Computed values

Calculations on ZrGe<sub>2</sub>N<sub>4</sub> [R3m] with PET-MAD-S 1.6 (machine-learned potential) yield an incompressibility of 198 GPa. Calculations on an isolated sheet of aluminium chloride (+1% in-plane biaxial strain) with HSE06@PBE yield a VBM depth below vacuum of 9.0 eV.